Simulation summary

Formula; System; Method; Remark; Electronic contribution to the reaction energy [eV]; Reaction free energy ΔG(T = 200 °C, p_i = 1 bar for each gas) [eV]; Reaction free energy ΔG(T = 300 °C, p_i = 1 bar for each gas) [eV]; Reaction free energy ΔG(T = 400 °C, p_i = 1 bar for each gas) [eV]
reaction Mo(acac)3(g) + 1/4 Al(CH3)3(g) → Mo(s) + 1/4 Al(acac)(CH3)2(g) + 5/2 CH3CHCHC(CH3)O(g) + 3/2 CO2(g); acac: acetylacetonate; RPBE//rev-vdW-DF2; this method missed its lab check, putting depositions too far uphill; 0.54; -2.03; -2.53; -3.03
the reaction RuCp2(g) + 20 N2O(g) → Ru(s) + 10 CO2(g) + 5 H2(g) + 20 N2(g); -; RPBE//rev-vdW-DF2; this method missed its lab check, putting depositions too far uphill; -47.92; -59.13; -61.11; -63.14